Calculated properties

* GaN (gallium nitride), Cl_N center, ground-state configuration in each charge state: HSE06 (remark: not checked against measurements) lowest principal value of the defect elastic dipole, q = +2, Fermi energy at the valence-band maximum (expansion positive) 14.7 eV, elastic dipole tensor, middle principal component, q = +2, EF at VBM, positive if the defect expands the lattice 20.0 eV, maximum eigenvalue of the elastic dipole tensor Pij for q = +2 and EF = E_VBM (positive = expansive) 20.0 eV
* HfZrO4 (HZO) (Pc, monoclinic), C_O-Al_Zr associate, chemically ordered alloy, most stable configuration at every charge state: HSE06 (remark: not checked against measurements) lowest principal value of the defect elastic dipole, q = +3, Fermi energy at the valence-band maximum (expansion positive) 0.9 eV, elastic dipole tensor, middle principal component, q = +3, EF at VBM, positive if the defect expands the lattice 6.0 eV, maximum eigenvalue of the elastic dipole tensor Pij for q = +3 and EF = E_VBM (positive = expansive) 9.7 eV
* 3C-SiC (F-43m), Cu on Si's site, in its lowest form at each charge: r2SCAN (remark: the spin is unsure; not checked against measurements) lowest principal value of the defect elastic dipole, q = -1, Fermi energy at the valence-band maximum (expansion positive) 2.5 eV, elastic dipole tensor, middle principal component, q = -1, EF at VBM, positive if the defect expands the lattice 2.8 eV, maximum eigenvalue of the elastic dipole tensor Pij for q = -1 and EF = E_VBM (positive = expansive) 9.9 eV
* monoclinic hafnium oxide, Ti_Hf-N_O associate, ground-state configuration in each charge state: r2SCAN (remark: not checked against measurements) lowest principal value of the defect elastic dipole, q = +3, Fermi energy at the valence-band maximum (expansion positive) -7.2 eV, elastic dipole tensor, middle principal component, q = +3, EF at VBM, positive if the defect expands the lattice 2.4 eV, maximum eigenvalue of the elastic dipole tensor Pij for q = +3 and EF = E_VBM (positive = expansive) 7.1 eV
* zinc-blende SiGe (F-43m, cubic), V_Si-B_Si associate, chemically ordered alloy, most stable configuration at every charge state: r2SCAN (remark: the spin is unsure; not checked against measurements) lowest principal value of the defect elastic dipole, q = -1, Fermi energy at the valence-band maximum (expansion positive) -14.8 eV, elastic dipole tensor, middle principal component, q = -1, EF at VBM, positive if the defect expands the lattice -12.6 eV, maximum eigenvalue of the elastic dipole tensor Pij for q = -1 and EF = E_VBM (positive = expansive) -12.1 eV
* bixbyite indium oxide, O_i-H_i associate, ground-state configuration in each charge state: DD-r2SCAN (remark: the pair may not be bound; the supercell may bias an open shell's anisotropy; not checked against measurements) lowest principal value of the defect elastic dipole, q = +2, Fermi energy at the valence-band maximum (expansion positive) 11.8 eV, elastic dipole tensor, middle principal component, q = +2, EF at VBM, positive if the defect expands the lattice 14.8 eV, maximum eigenvalue of the elastic dipole tensor Pij for q = +2 and EF = E_VBM (positive = expansive) 20.0 eV
* Si (silicon), O_i-N_i associate, ground-state configuration in each charge state: HSE06 lowest principal value of the defect elastic dipole, q = +1, Fermi energy at the valence-band maximum (expansion positive) -3.9 eV, elastic dipole tensor, middle principal component, q = +1, EF at VBM, positive if the defect expands the lattice 7.4 eV, maximum eigenvalue of the elastic dipole tensor Pij for q = +1 and EF = E_VBM (positive = expansive) 20.9 eV
* Si2N2O (Cmc21), vacancy of O next to a vacancy of O, in its lowest form at each charge: DD-r2SCAN (remark: the supercell may bias an open shell's anisotropy; not checked against measurements) lowest principal value of the defect elastic dipole, q = -1, Fermi energy at the valence-band maximum (expansion positive) -33.7 eV, elastic dipole tensor, middle principal component, q = -1, EF at VBM, positive if the defect expands the lattice -9.6 eV, maximum eigenvalue of the elastic dipole tensor Pij for q = -1 and EF = E_VBM (positive = expansive) -1.6 eV
* c-boron nitride, W_i center, most stable configuration on the diffusion path: HSE06 (remark: a rival form or path lies close; not checked against measurements) lowest principal value of the defect elastic dipole, q = +2, Fermi energy at the valence-band maximum (expansion positive) 26.6 eV, elastic dipole tensor, middle principal component, q = +2, EF at VBM, positive if the defect expands the lattice 43.7 eV, maximum eigenvalue of the elastic dipole tensor Pij for q = +2 and EF = E_VBM (positive = expansive) 120.0 eV
* alpha-quartz SiO2 (P3221), Al on Si's site, in its lowest form at each charge: HSEsol (remark: not checked against measurements) lowest principal value of the defect elastic dipole, q = -1, Fermi energy at the valence-band maximum (expansion positive) 0.7 eV, elastic dipole tensor, middle principal component, q = -1, EF at VBM, positive if the defect expands the lattice 1.3 eV, maximum eigenvalue of the elastic dipole tensor Pij for q = -1 and EF = E_VBM (positive = expansive) 4.0 eV
* monoclinic gallium oxide, Si_Ga-C_O associate, ground-state configuration in each charge state: HSE06 (remark: the pair may not be bound; not checked against measurements) lowest principal value of the defect elastic dipole, q = +1, Fermi energy at the valence-band maximum (expansion positive) -12.7 eV, elastic dipole tensor, middle principal component, q = +1, EF at VBM, positive if the defect expands the lattice 4.4 eV, maximum eigenvalue of the elastic dipole tensor Pij for q = +1 and EF = E_VBM (positive = expansive) 5.6 eV
* corundum (alumina), O_i center, ground-state configuration in each charge state: HSE06 (remark: not checked against measurements) lowest principal value of the defect elastic dipole, q = -2, Fermi energy at the valence-band maximum (expansion positive) 2.0 eV, elastic dipole tensor, middle principal component, q = -2, EF at VBM, positive if the defect expands the lattice 26.5 eV, maximum eigenvalue of the elastic dipole tensor Pij for q = -2 and EF = E_VBM (positive = expansive) 28.4 eV
* Ru (ruthenium), F_i center, most stable configuration on the diffusion path: RPBE (remark: the same calculation in PBEsol missed its lab check) lowest eigenvalue of the elastic dipole tensor (positive for lattice expansion) 22.8 eV, intermediate principal elastic dipole component (sign convention: positive = expansive) 22.8 eV, maximum eigenvalue of the elastic dipole tensor Pij (positive = expansive) 35.5 eV
* AlN (aluminum nitride), Co_i center, most stable configuration on the diffusion path: r2SCAN (remark: the supercell may bias an open shell's anisotropy; not checked against measurements) lowest principal value of the defect elastic dipole, q = +1, Fermi energy at the valence-band maximum (expansion positive) 10.0 eV, elastic dipole tensor, middle principal component, q = +1, EF at VBM, positive if the defect expands the lattice 10.0 eV, maximum eigenvalue of the elastic dipole tensor Pij for q = +1 and EF = E_VBM (positive = expansive) 13.1 eV
* argutite (germanium dioxide), Mn_i center, most stable configuration on the diffusion path: HSE06 (remark: the supercell may bias an open shell's anisotropy; not checked against measurements) lowest principal value of the defect elastic dipole, q = +3, Fermi energy at the valence-band maximum (expansion positive) 13.7 eV, elastic dipole tensor, middle principal component, q = +3, EF at VBM, positive if the defect expands the lattice 29.0 eV, maximum eigenvalue of the elastic dipole tensor Pij for q = +3 and EF = E_VBM (positive = expansive) 38.5 eV
* β-silicon nitride (P63/m, hexagonal), P_Si-C_N associate, ground-state configuration in each charge state: DD-r2SCAN (remark: the supercell may bias an open shell's anisotropy; not checked against measurements) lowest principal value of the defect elastic dipole, q = +1, Fermi energy at the valence-band maximum (expansion positive) -6.1 eV, elastic dipole tensor, middle principal component, q = +1, EF at VBM, positive if the defect expands the lattice 3.8 eV, maximum eigenvalue of the elastic dipole tensor Pij for q = +1 and EF = E_VBM (positive = expansive) 6.1 eV
* InGaZnO4 (IGZO) (P2/m, monoclinic), O_i-Si_Ga associate, ordered cation distribution, stable (not metastable) configuration for each charge state: HSEsol (remark: not checked against measurements) lowest principal value of the defect elastic dipole, q = +1, Fermi energy at the valence-band maximum (expansion positive) -1.6 eV, elastic dipole tensor, middle principal component, q = +1, EF at VBM, positive if the defect expands the lattice 2.9 eV, maximum eigenvalue of the elastic dipole tensor Pij for q = +1 and EF = E_VBM (positive = expansive) 13.8 eV
* Rh (rhodium), V_Rh-Pd_Rh associate, most stable configuration on the diffusion path: RPBE (remark: a rival form or path lies close; the same calculation in PBEsol missed its lab check) lowest eigenvalue of the elastic dipole tensor (positive for lattice expansion) -5.5 eV, intermediate principal elastic dipole component (sign convention: positive = expansive) -5.3 eV, maximum eigenvalue of the elastic dipole tensor Pij (positive = expansive) -4.9 eV
* monoclinic zirconia (P21/c, monoclinic), F_i-Ge_Zr associate, ground-state configuration in each charge state: HSE06 (remark: not checked against measurements) lowest principal value of the defect elastic dipole, q = -3, Fermi energy at the valence-band maximum (expansion positive) 10.7 eV, elastic dipole tensor, middle principal component, q = -3, EF at VBM, positive if the defect expands the lattice 13.0 eV, maximum eigenvalue of the elastic dipole tensor Pij for q = -3 and EF = E_VBM (positive = expansive) 24.3 eV
* wurtzite ZnO (P63mc), Ge on Zn's site, in its lowest form at each charge: DD-r2SCAN (remark: not checked against measurements) lowest principal value of the defect elastic dipole, q = +2, Fermi energy at the valence-band maximum (expansion positive) 3.8 eV, elastic dipole tensor, middle principal component, q = +2, EF at VBM, positive if the defect expands the lattice 6.0 eV, maximum eigenvalue of the elastic dipole tensor Pij for q = +2 and EF = E_VBM (positive = expansive) 6.0 eV
* A-type lanthanum oxide, V_La-F_O associate, ground-state configuration in each charge state: DD-r2SCAN (remark: not checked against measurements) lowest principal value of the defect elastic dipole, q = -2, Fermi energy at the valence-band maximum (expansion positive) 4.1 eV, elastic dipole tensor, middle principal component, q = -2, EF at VBM, positive if the defect expands the lattice 7.0 eV, maximum eigenvalue of the elastic dipole tensor Pij for q = -2 and EF = E_VBM (positive = expansive) 8.0 eV
* B20 cobalt monosilicide (P213, cubic), Sb_Si center: RPBE (remark: a doubtful electronic state; not checked against measurements) lowest eigenvalue of the elastic dipole tensor (positive for lattice expansion) 12.4 eV, intermediate principal elastic dipole component (sign convention: positive = expansive) 12.4 eV, maximum eigenvalue of the elastic dipole tensor Pij (positive = expansive) 15.7 eV
* zinc-blende boron arsenide, V_B center, ground-state configuration in each charge state: HSE06 (remark: the spin is unsure; not checked against measurements) lowest principal value of the defect elastic dipole, q = -1, Fermi energy at the valence-band maximum (expansion positive) -4.8 eV, elastic dipole tensor, middle principal component, q = -1, EF at VBM, positive if the defect expands the lattice -4.8 eV, maximum eigenvalue of the elastic dipole tensor Pij for q = -1 and EF = E_VBM (positive = expansive) 4.8 eV
* ZrSiO4 (I41/amd), vacancy of O next to a vacancy of Zr, in its lowest form at each charge: DD-r2SCAN (remark: not checked against measurements) lowest principal value of the defect elastic dipole, q = -2, Fermi energy at the valence-band maximum (expansion positive) 7.6 eV, elastic dipole tensor, middle principal component, q = -2, EF at VBM, positive if the defect expands the lattice 10.9 eV, maximum eigenvalue of the elastic dipole tensor Pij for q = -2 and EF = E_VBM (positive = expansive) 25.3 eV